First-principles data

Within DFT (r2SCAN), the MgRh/diamond (110) interface is found to have a specific interfacial energy of 3.70 J/m^2.
the Al/Si (001) interface was studied in DFT (r2SCAN), where its specific interfacial energy equals 1.01 J/m^2.
Within DFT (r2SCAN), the Pb/N-terminated diamond (001) interface is found to have a specific interfacial energy of 3.64 J/m^2.
the La<sub>2</sub>Ni<sub>3</sub>/AlN (000-1) interface was studied in DFT (r2SCAN), where its specific interfacial energy equals 1.30 J/m^2.
the Ti<sub>2</sub>Pd<sub>3</sub>/β-Ga<sub>2</sub>O<sub>3</sub> (-201) interface was studied in DFT (r2SCAN), where its specific interfacial energy equals -1.51 J/m^2.
Within DFT (r2SCAN), the Hf<sub>3</sub>Ge<sub>2</sub>/Ge (111) interface is found to have a specific interfacial energy of 0.99 J/m^2.
the PtGe<sub>2</sub>/AlGaN<sub>2</sub> (000-1) interface was studied in DFT (r2SCAN), where its specific interfacial energy equals 1.64 J/m^2.
Within DFT (r2SCAN), the BaGe/Ge (111) interface is found to have a specific interfacial energy of 0.23 J/m^2.